According to GGA-PBE, BiSb [P21/m] (-1% uniaxial strain along [001]) has an axial stress under uniaxial loading (tensile positive) of -0.681 GPa.
At the GGA-PBEsol level, Y2Pd2Pb [P4/mbm] (+1% uniaxial strain along [001]) shows an axial stress under uniaxial loading (tensile positive) of 0.776 GPa.
At the vdW-DF-cx level, Li2PbSn [P4/mmm] (-3% uniaxial strain along [110]) shows an axial stress under uniaxial loading (tensile positive) of -1.285 GPa.
According to r²SCAN, Hf4PbSrBa2O12 [I4/mmm] (uniaxial strain ε = -2.4% along [100]) has an axial stress under uniaxial loading (tensile positive) of -6.354 GPa.
According to GGA-PBEsol, YGa2 [P6/mmm] (+3% uniaxial strain along [0001]) (remark: doubtful: two programs disagree under PBEsol) has an axial stress under uniaxial loading (tensile positive) of 3.137 GPa.
At the GGA-PBEsol level, CoAgCu2 [Pmm2] (+1.6% uniaxial strain along [001], other dimensions held) (remark: doubtful) shows an axial stress under uniaxial loading (tensile positive) of 3.165 GPa.
According to GGA-PBEsol, Sn2GeTe3 [P-3m1] (uniaxial strain ε = +1% along [0001]) has an axial stress under uniaxial loading (tensile positive) of 0.489 GPa.
According to GGA-PBEsol, Cu3Zn2Ca [Cmmm] (uniaxial strain ε = +3% along [100]) has an axial stress under uniaxial loading (tensile positive) of 2.519 GPa.
At the r²SCAN level, AlTi3N [Pm-3m] (uniaxial strain ε = +3% along [110]) shows an axial stress under uniaxial loading (tensile positive) of 2.270 GPa.
According to GGA-PBEsol, Sn2LaKO6 [P4/mmm] (+2% uniaxial deformation along [001], cell otherwise fixed) has an axial stress under uniaxial loading (tensile positive) of 5.436 GPa.
According to GGA-PBE, distrontium cuprate (Sr2CuO3) [Immm] (uniaxial strain ε = -1.5% along [010]) (remark: doubtful) has an axial stress under uniaxial loading (tensile positive) of -2.369 GPa.
At the GGA-PBE level, Ni6ZrHf [P-6m2] (uniaxial strain ε = +1% along [11-20]) (remark: doubtful) shows an axial stress under uniaxial loading (tensile positive) of 2.103 GPa.